crystal & space group & functional & bulk modulus [GPa] \\
\hline
ZnFe5O9 & P21/c & r2SCAN+U & 199 \\
rhombohedral Mg$_{26}$O$_{25}$ & #148 & r2SCAN & 159 \\
monoclinic CsSbSe$_3$ & #4 & r2SCAN+rVV10 & 16 \\
NaCuTe & P63/mmc & r2SCAN & 36 \\
SnNbS2 & R-3m & r2SCAN+rVV10 & 73 \\
triclinic Cs$_2$CuTaSe$_4$ & #1 & r2SCAN+rVV10 & 15 \\
rhombohedral Li$_{20}$Al$_4$H$_7$F$_{25}$ & #146 & r2SCAN & 54 \\
orthorhombic TiCuSi & #62 & r2SCAN & 161 \\